Q: What does PBEsol+DMFT give for IrCoGe2 (Fm-3m)?
A: The largest lasting moment of a d shell in the paramagnet is 0.894 μB, the largest instantaneous moment of a d shell is 1.539 μB and the mass enhancement of the quasiparticles is 2.343.

Q: What does PBEsol give for As substituting for Po in Ba2CdPoO6 (Fm-3m) (1 in 4)?
A: The substitution energy is -0.78 eV.

Task: estimate the PBEsol result for a neutral native O interstitial (O<sub>i</sub>) in GdSiO (#12) (24-site supercell).
Answer: largest shift of a host atom 2.483 Å

Task: estimate the AM05 result for Ge on the Al site (Ge<sub>Al</sub>) in CaCu<sub>2</sub>AlS<sub>4</sub> (#121) (substitution level 1/4) (remark: doubtful: it includes the strain energy of another functional's geometry).
Answer: substitution energy 1.48 eV